## tetragonal Ni3Pd3Sb2 (nickel palladium antimonide) in I-4m2
MACE-MPA-0 (machine-learned potential) results
remark: without LO-TO splitting
highest zone-center phonon: 199 cm-1

## tetragonal Na2La2Sn3O10 (sodium lanthanum tin oxide) in I4/mmm
DFT-PBEsol results
remark: without LO-TO splitting
highest zone-center phonon: 791 cm-1

## trigonal CrTiNbN3 (chromium titanium niobium nitride) in P3m1, biaxially strained by +2% in the (11-20) plane
DFT-PBEsol results
density of states within about 0.2 eV of the Fermi level: 0.409 states/eV per atom
spin polarisation near the Fermi level: -7.42 %
largest spin moment on one atom: 2.323 μB
energy relative to the unstrained cell: 12.05 meV/atom
mean in-plane stress, positive in tension: 10.14 GPa

## orthorhombic SnSi2O6 in C222, lattice parameters set to GeSi2O6 values
DFT-PBE results
remark: doubtful
computed band gap: 3.39 eV